Crystal	Space group	System	experiment	Method	Remark	Result
ZnCd4Te5	R3m	-	-	r2SCAN+rVV10	-	lattice thermal conductivity in its best direction at 300 K by the Boltzmann equation in r2SCAN 3.72 W/(m K)
AlTaOs2	Fm-3m	temperature: 300	-	r²SCAN	without scattering by electrons	lattice thermal conductivity in its best direction at 300 K by the Boltzmann equation in r2SCAN 42.81 W/(m K); mean lattice thermal conductivity with one isotope of each element at 300 K by the Boltzmann equation in r2SCAN 43.95 W/(m K); lattice thermal conductivity along a at 300 K by the Boltzmann equation in r2SCAN 42.81 W/(m K); lattice thermal conductivity along b at 300 K by the Boltzmann equation in r2SCAN 42.81 W/(m K); lattice thermal conductivity along c at 300 K by the Boltzmann equation in r2SCAN 42.81 W/(m K)
ZnMg4S5	R3m	temperature: 300, grain: 20	-	r²SCAN	-	lattice thermal conductivity in its best direction at 300 K by the Boltzmann equation in r2SCAN 19.51 W/(m K); mean lattice thermal conductivity with one isotope of each element at 300 K by the Boltzmann equation in r2SCAN 17.04 W/(m K); share of the heat-carrying phonons' scattering that is by four-phonon collisions at 300 K by the Boltzmann equation in r2SCAN 9.9 %; free path beyond which half of the heat is carried at 300 K by the Boltzmann equation in r2SCAN 56.1 nm; lattice thermal conductivity along a at 300 K by the Boltzmann equation in r2SCAN 19.51 W/(m K); lattice thermal conductivity along b at 300 K by the Boltzmann equation in r2SCAN 19.51 W/(m K)
Ge2Te3	R-3	temperature: 300	-	r2SCAN+D4	-	lattice thermal conductivity in its best direction at 300 K by the Boltzmann equation in r2SCAN 0.69 W/(m K); mean lattice thermal conductivity with one isotope of each element at 300 K by the Boltzmann equation in r2SCAN 0.56 W/(m K); share of the heat-carrying phonons' scattering that is by four-phonon collisions at 300 K by the Boltzmann equation in r2SCAN 20.8 %; free path beyond which half of the heat is carried at 300 K by the Boltzmann equation in r2SCAN 5.0 nm; lattice thermal conductivity along a at 300 K by the Boltzmann equation in r2SCAN 0.69 W/(m K); lattice thermal conductivity along b at 300 K by the Boltzmann equation in r2SCAN 0.69 W/(m K)
ScSiSe3	R-3	temperature: 300	-	r2SCAN+rVV10	-	lattice thermal conductivity in its best direction at 300 K by the Boltzmann equation in r2SCAN 10.60 W/(m K); mean lattice thermal conductivity with one isotope of each element at 300 K by the Boltzmann equation in r2SCAN 7.82 W/(m K); share of the heat-carrying phonons' scattering that is by four-phonon collisions at 300 K by the Boltzmann equation in r2SCAN 4.8 %; free path beyond which half of the heat is carried at 300 K by the Boltzmann equation in r2SCAN 72.2 nm; lattice thermal conductivity along a at 300 K by the Boltzmann equation in r2SCAN 10.60 W/(m K); lattice thermal conductivity along b at 300 K by the Boltzmann equation in r2SCAN 10.60 W/(m K)
SnGeSeS	P21/m	-	-	r2SCAN+rVV10	-	lattice thermal conductivity in its best direction at 300 K by the Boltzmann equation in r2SCAN 5.85 W/(m K)
LaSbSiO6	P-6c2	temperature: 300	-	r²SCAN	-	lattice thermal conductivity in its best direction at 300 K by the Boltzmann equation in r2SCAN 12.83 W/(m K); mean lattice thermal conductivity with one isotope of each element at 300 K by the Boltzmann equation in r2SCAN 12.65 W/(m K); share of the heat-carrying phonons' scattering that is by four-phonon collisions at 300 K by the Boltzmann equation in r2SCAN 3.0 %; free path beyond which half of the heat is carried at 300 K by the Boltzmann equation in r2SCAN 50.8 nm; lattice thermal conductivity along a at 300 K by the Boltzmann equation in r2SCAN 12.83 W/(m K); lattice thermal conductivity along b at 300 K by the Boltzmann equation in r2SCAN 12.83 W/(m K)
GaN	-	temperature: 300	thermal conductivity 2 W/(cm K), or 200 W/(m K) (single crystal, 1e+18 carriers per cm³, in the basal plane, 298 K, n-type, laser flash)	r²SCAN	-	lattice thermal conductivity in its best direction at 300 K by the Boltzmann equation in r2SCAN 231.79 W/(m K); mean lattice thermal conductivity with one isotope of each element at 300 K by the Boltzmann equation in r2SCAN 314.68 W/(m K); share of the heat-carrying phonons' scattering that is by four-phonon collisions at 300 K by the Boltzmann equation in r2SCAN 5.7 %; free path beyond which half of the heat is carried at 300 K by the Boltzmann equation in r2SCAN 355.7 nm; lattice thermal conductivity along a at 300 K by the Boltzmann equation in r2SCAN 229.64 W/(m K); lattice thermal conductivity along b at 300 K by the Boltzmann equation in r2SCAN 229.64 W/(m K)